Computed values

Crystal	System	Functional	Remark	Result
SiO2 on Si0.75Ge0.25(001) strained to Si	Si dangling bond (backed by two Si and one Ge, a model of the Pb1 centre) near the interface, 1.0 Å into the Si0.75Ge0.25 from interface 1	HISS	one site in one model; one charge is only metastable; the same calculation in HSE06 failed its lab check on Si and SiC	transition level above valence band of Si0.75Ge0.25 (+1/0) -0.05 eV
Si vacancy near the interface of HfO2/SiO2 on Si0.75Ge0.25(001) strained to Si	7.3 Å into the Si0.75Ge0.25 from interface 1, the upper (001) face of Si0.75Ge0.25 against SiO2, at a site bonded to 2 Ge + 2 Si	HSE06	one site in one model; a metastable level; not converged with the cell's size; this method missed its lab check	transition level above valence band of Si0.75Ge0.25 (0/-1) 0.36 eV; transition level below conduction band of Si0.75Ge0.25 (0/-1) 0.56 eV; transition level above valence band of amorphous SiO2 (0/-1) 4.60 eV; transition level below conduction band of amorphous SiO2 (0/-1) 2.87 eV; transition level above valence band of amorphous HfO2 (0/-1) 3.84 eV; transition level below conduction band of amorphous HfO2 (0/-1) 1.71 eV